Simulation summary

With r²SCAN+SOC, we obtain for Rb2SiO3 in P2_1/c, #14 a r2SCAN band gap with spin-orbit coupling of 4.20 eV.
With r²SCAN shifted to the HSE06 gap, we obtain for Cu2ZrS3 in C2/m a calculated absorption onset energy minus bandgap of 0.37 eV, a direct absorption onset at α = 10 μm⁻¹ of 2.28 eV, a coefficient of direct absorption for 589 nm light of 6.9 per μm and a theoretical maximum power conversion efficiency of a 0.5 μm thick solar cell from direct absorption of 21.4 %.
With r2SCAN meta-GGA, we obtain for the Ba-Pd-Zn compound Ba3Pd2Zn4 in C2/m, #12 a hyperbolic window width of 0.00 eV and a mean imaginary part of the interband dielectric function from 800 to 2500 nm of 29.
With r2SCAN meta-GGA, we obtain for the titanium copper phosphide TiCu2P2 in P-3m1, #164 an ε_1 at 633 nm of 7.0 and an imaginary permittivity ε″ at 633 nm of 23.
With r²SCAN+U, we obtain for the lithium yttrium molybdenum oxide LiY2MoO6 in P2_1/c, #14 an average electron effective mass of 2.40 m_0.
With r2SCAN meta-GGA, we obtain for the calcium germanide CaGe3 in I4/mmm, #139 a hyperbolic window width of 0.00 eV and a mean imaginary part of the interband dielectric function from 800 to 2500 nm of 57.
With r2SCAN meta-GGA, we obtain for the Co-Pt compound Co3Pt2 in Fdd2, #43 a ⟨q_Bader⟩(Co) of 0.44 e and a ⟨q_Bader⟩(Pt) of -0.66 e.
With r2SCAN meta-GGA, we obtain for the Sc-Rh-Pt-In compound Sc2RhPtIn4 in Amm2, #38 an ε_1 at 633 nm of -0.41 and an imaginary permittivity ε″ at 633 nm of 18.
Calculations on CsH2Br3 in C2/c, #15 with r²SCAN+rVV10 yield an electron DOS effective mass of 0.38 m_0, an electron effective density of states (Nc) at 300 K of 5.8e+18 cm⁻³, an energy of the next conduction band above the lowest one of 0.45 eV, an effective mass (holes) of 3.0 m_0, a valence-band density-of-states effective mass of 3.3 m_0 and a valence band effective density of states N_v at 300 K of 1.5e+20 cm⁻³.
With r²SCAN+U+rVV10, we obtain for the cesium magnesium manganese iodide CsMgMn2I8 in R-3, #148 a Bader volume averaged over Cs sites of 41.8 Å^3, a Bader volume averaged over Mg sites of 6.5 Å^3, a Bader volume averaged over Mn sites of 16.1 Å^3 and a Bader volume averaged over I sites of 48.3 Å^3.
With r²SCAN+rVV10, we obtain for the cesium rubidium gold antimonide CsRb2Au3Sb2 in R-3m, #166 a bandgap pressure coefficient α_P of -88.8 meV/GPa, a calculated derivative of the band gap with respect to ln V of 1.93 eV, a calculated a_V (lowest direct gap) of 0.31 eV and a bulk modulus under hydrostatic loading of 21.8 GPa.
With r2SCAN meta-GGA, we obtain for SrPdGa3 in Cmcm a distance between the nearest palladium and gallium atoms of 2.52 angstrom and a distance between the nearest strontium and gallium atoms of 3.19 angstrom.
Calculations on C9H16O5 in P2_1, #4 with r²SCAN+rVV10 yield an atomic volume of 7.6 Å^3/atom.
With r2SCAN meta-GGA, we obtain for the Sr-Mg-Ag compound Sr3Mg7Ag2 in R-3m, #166 a compression modulus of 32 GPa.
With r²SCAN shifted to the HSE06 gap, we obtain for the sodium lithium platinum oxide Na2Li6PtO6 in R-3, #148 an ordinary index n_o at 589 nm (E ⊥ c) of 1.94 and a n (E ∥ c, λ = 589 nm) of 2.05.
Calculations on the Nb-Ru-Ga compound Nb2Ru3Ga in Cmmm, #65 with r2SCAN meta-GGA yield a Ga 4p electron count per atom (filled states) of 2.2 and a centroid of the occupied Ga 4p PDOS (E_F = 0) of -4.23 eV.